First-principles data

compound & space group & system & method & work function φ [eV] \\
\hline
Ag3Pt & Pm-3m & (111) surface, 9.3 Å film & LDA & 5.20 \\